DFT results

| crystal | space group | theory | result |
|---|---|---|---|
| AlZnScO4 | R3m | rigid-ion Morse (force field) | C44 78.01 GPa |
| ordered Sn0.5Si0.5AlO3 | R3 | MACE-MPA-0 (machine-learned potential) | C44 37.00 GPa; isotropic Poisson ratio (VRH) 0.341; polycrystalline longitudinal sound velocity 7.260 km s⁻¹; isotropic aggregate V_S 3.565 km s⁻¹; elastic-constant Debye temperature T_D 549.4 K |